First-principles data

## HfSiCSn (space group P3m1)
r²SCAN results
formation energy per atom: 0.60 eV atom⁻¹

## orthorhombic ZrTi₂TaSi₈ (space group Pmm2, no. 25)
rSCAN results
formation energy per atom: -0.50 eV atom⁻¹

## orthorhombic ordered Cd₀.₅Zn₀.₅Ge₂O₅ (space group Amm2, no. 38)
rSCAN results
remark: doubtful: it includes the strain energy of another functional's geometry
formation energy per atom: -1.67 eV atom⁻¹

## rhombohedral CoNiGe₄ (space group R-3m, no. 166)
PET-OMat-S (machine-learned potential) results
formation energy per atom: -0.16 eV atom⁻¹

## InAl3O6 (space group R-3)
DFT-LDA results
formation energy per atom: -2.85 eV atom⁻¹

## trigonal Sr₂SiMnO₆ (space group P-3m1, no. 164)
GGA-PBEsol results
remark: not the ground state
formation energy per atom: -2.60 eV atom⁻¹

## rhombohedral Rb₃La₂P₃ (space group R-3m, no. 166)
revPBE results
formation energy per atom: -0.54 eV atom⁻¹

## tetragonal LiAgS (space group P4/nmm, no. 129)
GGA-PBEsol results
formation energy per atom: -0.61 eV atom⁻¹

## trigonal Sn₄ZrSe₁₀ (space group P-3m1, no. 164)
PBE+D3(BJ) results
formation energy per atom: -0.56 eV atom⁻¹

## rhombohedral ScYO₃ (space group R-3c, no. 167)
PW91 results
remark: doubtful: it includes the strain energy of another functional's geometry
formation energy per atom: -3.46 eV atom⁻¹

## hexagonal Sn₃P₄ (space group P6₃/m, no. 176)
GGA-PBE results
formation energy per atom: 0.24 eV atom⁻¹

## trigonal NaAlTe₂ (space group P3m1, no. 156)
SevenNet-0 (machine-learned potential) results
formation energy per atom: -0.57 eV atom⁻¹

## Fe3Pt2Ni3 (space group P-4m2)
GGA-PBE results
formation energy per atom: -0.15 eV atom⁻¹

## Hf3MoN2 (space group Imm2)
GGA-PBEsol results
remark: doubtful: it includes the strain energy of another functional's geometry
formation energy per atom: -1.14 eV atom⁻¹

## monoclinic RuMn₃N (space group C2, no. 5)
GGA-PBE results
remark: not the ground state; doubtful
formation energy per atom: 0.14 eV atom⁻¹

## hexagonal titanium aluminide (space group P-6m2, no. 187)
LAK results
formation energy per atom: -0.28 eV atom⁻¹
measured: TiAl (P4/mmm): formation enthalpy = -72.8 kJ/mol (298 K)

## tetragonal ordered Ta₀.₅Nb₀.₅Co₃ (space group P4/mmm, no. 123)
SevenNet-0 (machine-learned potential) results
formation energy per atom: -0.20 eV atom⁻¹

## cubic Mo₃Te (space group Fm-3m, no. 225)
PW91 results
formation energy per atom: 0.48 eV atom⁻¹

## orthorhombic MoNb₇N₈ (space group Pmmm, no. 47)
GGA-PBEsol results
formation energy per atom: -1.09 eV atom⁻¹

## orthorhombic Ge₂ZrSiO₆ (space group Pmm2, no. 25)
r²SCAN results
remark: doubtful: it includes the strain energy of another functional's geometry
formation energy per atom: -2.15 eV atom⁻¹

## CdSiNCl (space group P3m1)
rev-vdW-DF2 results
formation energy per atom: -0.12 eV atom⁻¹

## HfZrSnTe6 (space group P3m1)
r²SCAN+D3(BJ) results
formation energy per atom: -0.72 eV atom⁻¹

## Ce3Hg (space group I4/mmm)
GGA-PBEsol results
formation energy per atom: -0.10 eV atom⁻¹

## ZrCuSn2 (space group P4/nmm)
PET-OMat-S (machine-learned potential) results
formation energy per atom: -0.33 eV atom⁻¹

## trigonal ordered In₀.₅Al₀.₅N (space group P3m1, no. 156)
PET-OMat-S+D3(BJ) (machine-learned potential) results
formation energy per atom: -0.68 eV atom⁻¹

## orthorhombic Mn₂Fe₅Ni (space group Amm2, no. 38)
revPBE results
remark: doubtful: it includes the strain energy of another functional's geometry
formation energy per atom: 0.16 eV atom⁻¹

## trigonal ordered ZnSe₀.₅Te₀.₅ (space group P3m1, no. 156)
DFT-LDA results
formation energy per atom: -0.50 eV atom⁻¹

## orthorhombic ordered GaP₀.₅As₀.₂₅Sb₀.₂₅ (space group Pmm2, no. 25)
GGA-PBEsol results
remark: doubtful: it includes the strain energy of another functional's geometry
formation energy per atom: -0.26 eV atom⁻¹

## rhombohedral Ta₂CrC₂ (space group R-3m, no. 166)
GGA-PBEsol results
formation energy per atom: -0.33 eV atom⁻¹

## orthorhombic Sc₃GaAl₂N₆ (space group Amm2, no. 38)
r²SCAN results
formation energy per atom: -1.54 eV atom⁻¹

## tetragonal GST124 (space group I-4m2, no. 119)
rev-vdW-DF2 results
formation energy per atom: 0.01 eV atom⁻¹
measured: GeSb2Te4 (phase not stated): formation enthalpy = -92 kJ/mol, or -0.136 eV/atom

## rhombohedral MoCo₂NiSi₈ (space group R3m, no. 160)
SCAN results
remark: doubtful: it includes the strain energy of another functional's geometry
formation energy per atom: -0.27 eV atom⁻¹